Computed values

| formula | space group | system | theory | remark | surface energy [J/m2] |
|---|---|---|---|---|---|
| GaLa2Te(001) surface | Cmcm | film thickness 8.7 Å | mBEEF | doubtful: it includes the strain energy of another functional's geometry | 0.79 |
| Ni5Si2(110) surface | Cccm | film thickness 10.0 Å | HSE03 | doubtful: it includes the strain energy of another functional's geometry | 1.94 |
| InTi2N MAX phase(11-20) surface | - | film thickness 4.6 Å | r2SCAN+SOC | doubtful: it includes the strain energy of another functional's geometry | 1.85 |
| Pd4As | P-421c | (101) surface, 7.6 Å film | DFT-PBEsol | - | 1.61 |
| Cu2SiSe3(010) surface | Cc | film thickness 17.4 Å | DFT-r2SCAN | - | 0.39 |
| Ba3Pd4Zn4 | I-43m | (001) surface, 7.9 Å film | DFT-PBEsol | - | 0.92 |
| Y2Sb | P4/nmm | (100) surface, 8.8 Å film | HISS+SOC | doubtful: it includes the strain energy of another functional's geometry | 0.98 |
| Zn4Sc2MgCa(10-10) surface | R-3m | film thickness 6.8 Å | r2SCAN+rVV10 | - | 1.32 |
| Al2CoHf(001) surface | Cmcm | film thickness 6.6 Å | MACE-MPA-0 (machine-learned potential) | - | 2.05 |
| Al3CrLa2(10-10) surface | P6_3/mmc | film thickness 9.9 Å | MACE-MPA-0 (machine-learned potential) | - | 0.84 |
| Al3YO6(100) surface | C2/c | film thickness 9.6 Å | DFT-HSE06 | - | 2.00 |
| SnPtY(10-10) surface | P-62m | film thickness 6.4 Å | SOGGA | doubtful: it includes the strain energy of another functional's geometry | 1.55 |